{"formula": "(101) CuAu-type MgIn surface", "case": "13.1 Å film", "xc": "PBE+D3(BJ)", "density of states N(E) averaged over approximately EF ± 0.2 eV [states/eV per atom]": 0.456}
{"formula": "(10-10) aluminium nitride surface", "case": "16.2 Å film", "xc": "vdW-DF-cx", "remark": "doubtful: it includes the strain energy of another functional's geometry", "γ_surf [J/m2]": 2.74}
{"formula": "ordered Sn0.5Si0.25Ge0.25O2", "sg": "Pm", "xc": "DFT (PBE)", "remark": "doubtful", "relative permittivity εr (electronic contribution, averaged over directions)": 4.456}
{"formula": "Al5BN6", "sg": "P-62m", "xc": "rVV10", "remark": "doubtful: the cell and its end members may not have kept one structure", "enthalpy of mixing ΔH_mix from the P-6m2 end members BN and AlN [meV per atom]": 114.3}
{"formula": "Sn3Si", "sg": "P3m1", "case": "(11-20) surface, 8.8 Å film, hydrogen-capped", "xc": "PET-OMAD-S (machine-learned potential)", "surface formation energy with respect to the bulk and H2 molecules [J/m2]": 0.346}
{"formula": "(010) Nb2VSn surface", "sg": "Ama2", "case": "11.0 Å film", "xc": "DFT (PBE)", "mean nearest-neighbor separation [Å]": 2.595, "distance between the top and bottom atomic planes of the slab [Å]": 10.89, "minimum nearest-neighbour distance [Å]": 2.369}
{"formula": "ordered W0.5Mo0.5N", "sg": "P3m1", "case": "neutral vacancy on the Mo sublattice, 36-atom cell, from the pure elements", "xc": "rev-vdW-DF2", "remark": "doubtful: it includes the strain energy of another functional's geometry", "E_f [eV]": 1.97}
{"formula": "ordered In0.6Al0.4P", "sg": "Imm2", "xc": "SevenNet-0 (machine-learned potential)", "G_VRH [GPa]": 30.13, "VRH Young's modulus [GPa]": 78.38, "frequency of the highest optical mode at Γ in the computed cell [cm⁻¹]": 393.4, "Poisson's ratio (Voigt–Reuss–Hill average)": 0.301, "calculated Vickers hardness (empirical relation) [GPa]": 4.550, "polycrystalline longitudinal sound velocity [km/s]": 5.246}
{"formula": "Sc9Al9S2N16", "sg": "P31m", "case": "far pair", "xc": "DFT (PBE)", "lattice constant a [Å]": 5.798, "c-axis lattice parameter [Å]": 16.39, "minimum S–S separation [Å]": 5.418}
{"formula": "SnSi5", "sg": "P3m1", "xc": "DFT (PBE)", "remark": "doubtful: the gap is so narrow that the bands may be crossed or inverted", "computed VBM–CBM gap [eV]": 0.09}
{"formula": "(100) tetragonal tin monophosphide surface", "case": "7.7 Å film", "xc": "PW91", "work function [eV]": 4.55}
{"formula": "ordered Hf0.75Zr0.25Al3", "sg": "Amm2", "xc": "DFT (PBEsol)", "remark": "doubtful: it relaxed to a cell whose proportions differ from the given one's by over 8%", "V/N [Å³/atom]": 16.9}